Q: What does DFT-r2SCAN give for the carbon interstitial (C_i) in the vicinity of the SiO2–4H-SiC(11-20) interface (0.9 Å from interface 1 in the amorphous SiO2 layer, with 1 C and 2 Si nearest neighbors at charge +2 versus 1 C and 2 Si at charge -2) (remark: one site in one model; includes a wider rearrangement of the stack; the same calculation in HSE06 missed its lab check)?
A: The +1/0 trap level above the valence band edge of 4H-SiC is 0.61 eV.